DFT results

According to PBEsol, the Ru-Ni compound Ru2Ni (P-3m1) (biaxially strained by +2.4% in the (0001) plane, cell otherwise fixed) has a density of states within about 0.2 eV of the Fermi energy of 1.455 states/eV per atom, an average Fermi velocity of 3.488 10⁵ m/s, an orientationally averaged unscreened plasma frequency of 7.095 eV, an intraband plasma energy for polarisation parallel to the basal plane of 7.711 eV, a Drude plasma frequency for light polarized along c of 5.666 eV and a direction-averaged ρλ of 4.513 10⁻¹⁶ Ω m².

At the r2SCAN+rVV10 level, WTlOBr4 (C2/m) (+1.6% biaxial strain in the (100) plane, other dimensions held) (remark: doubtful: two programs disagree under rVV10) shows an energy difference ΔE with respect to the unstrained lattice of 6.388 meV atom⁻¹.

At the PBEsol level, PbAg2Se2 (lead silver selenide) (P-3m1) shows a Hill-averaged shear modulus GH of 18.52 GPa, an E_VRH of 50.56 GPa, a C11 of 87.87 GPa, a C12 of 50.10 GPa, a C13 of 49.35 GPa and a C33 of 87.23 GPa.

According to HSE06, CaRb2Cl2I2 (I4/mmm) (external pressure of 6 GPa) has a calculated minimum direct energy gap of 5.342 eV.